Crystal & Space group & Theory & Volume [Å³/atom] \\
\hline
O$_2$PbTiZr & Cmcm & HSE06 & 16.0 \\